| Compound | Case | Functional | Remark | Result |
|---|---|---|---|---|
| N2 on Rh(111) with 9.9 preadsorbed O atoms per nm² | in-plane cell area 1.01 nm² | r2SCAN+rVV10//rev-vdW-DF2 | the same calculation in rev-vdW-DF2 missed its lab check on clean surfaces; the search may have missed a lower arrangement of the layer; the slab's lower magnetic state isn't used | ΔE_ads (negative for stable adsorption) -0.17 eV |
| SiMe3(NMe2) adsorbed on 4H-SiC(0001), with one H on each top Si atom | undissociated, 1.02 molecules/nm² | rev-vdW-DF2//r2SCAN+rVV10 | not checked against measurements | binding energy to the surface (negative if bound) -0.42 eV |
| TiI4 on β-Si3N4(0001) with surface coverages of 6.0 NH2/nm² and 6.0 NH/nm² | undissociated, 0.67 molecules/nm² | r2SCAN+rVV10 | not checked against measurements; a bond of the surface opens | binding energy to the surface (negative if bound) -0.86 eV |
| NF3(ads) on bare monoclinic-phase HfO2(-111) | undissociated, 0.76 molecules/nm² | rev-vdW-DF2//r2SCAN+rVV10 | not checked against measurements; at best metastable, as a reacted form is lower in r2SCAN+rVV10 | binding energy to the surface (negative if bound) -0.35 eV |
| hexafluorobutadiene adsorbed on bare rutile SnO2(110) | undissociated, 0.78 molecules/nm² | r2SCAN+rVV10 | not checked against measurements; electrons probably enter the slab's conduction band, so it's sensitive to the cell and method; a lower structure may have been missed; depends on the slab's thickness | binding energy to the surface (negative if bound) -2.86 eV |
| Ir(MeCp)(chd) adsorbed on Ir(111) precovered with 1.2 (MeCp) per nm² | 1.61 nm² cell, chd: 1,3-cyclohexadiene | rev-vdW-DF2 | this method missed its lab check on clean surfaces | ΔE_ads (negative for stable adsorption) -0.88 eV |
| Mo(NMe2)4 adsorbed on amorphous SiO2 with 4.1 OH per nm² | undissociated, 0.69 molecules/nm² | r2SCAN+rVV10 | this method missed its lab check; one small patch, and a learned potential made the glass; the surface is metastable, as it has a lower form; at best metastable, as a reacted form is lower in r2SCAN+rVV10 | binding energy to the surface (negative if bound) -1.38 eV |
| acetic acid adsorbed on hydroxylated wurtzite ZnO(10-10), with 3.0 terminal OH, 3.0 bridging OH and 3.0 H2O per nm² | undissociated, 0.75 molecules/nm² | ωB97M-V//r2SCAN+rVV10 | not checked against measurements; at best metastable, as a reacted form is lower in r2SCAN+rVV10 | binding energy to the surface (negative if bound) -0.80 eV |
| SiMe3F adsorbed on Si(100)-(2×1), with one H on each dimer atom | undissociated, 0.85 molecules/nm² | ωB97M-V//r2SCAN+rVV10 | not checked against measurements | binding energy to the surface (negative if bound) -0.42 eV |
| EtNH2 adsorbed on Ru(0001), with a quarter layer of O in hcp hollows (2×2) | undissociated, 0.99 molecules/nm² | rev-vdW-DF2 | not checked against measurements | binding energy to the surface (negative if bound) -1.67 eV |
| HNMe2 adsorbed on hydroxylated anatase TiO2(001), with 4.7 terminal OH per nm² | coverage 0.78 per nm², intact | RPA@PBEsol//r2SCAN+rVV10 | not checked against measurements; the real surface's reconstruction is left out; at best metastable, as a reacted form is lower in r2SCAN+rVV10 | binding energy to the surface (negative if bound) -1.09 eV |
| Zr(NMe2)4 adsorbed on bare monoclinic ZrO2(-111) | undissociated, 0.75 molecules/nm² | r2SCAN+rVV10 | not checked against measurements; at best metastable, as a reacted form is lower in r2SCAN+rVV10 | binding energy to the surface (negative if bound) -3.70 eV |